First-principles data

Pb2CrO4 (I4/mmm), on the lattice of Ba2CrO4 by PBEsol+SOC -> average DOS within approximately ±0.2 eV of the Fermi level 0.425 states/eV per atom, highest spin moment of any atom 1.947 μ_B, max. abs. orbital moment on a single atom 0.005 μ_B